Y₄As₂Se₃ [C2/m] by DFT (r2SCAN) → net magnetization 0.00 μB/atom
intermetallic Rh₆ZnAl₅ [Immm] by DFT (r2SCAN) → net magnetization 0.00 μB/atom